{"compound": "Sb4As2SeS2", "space_group": "C2/m", "method": "PBEsol", "remark": "doubtful: the cell and its end members may not have kept one structure", "energy of mixing from Sb4As2Se3 and Sb4As2S3 in the C2/m structure [meV/atom]": 3.011}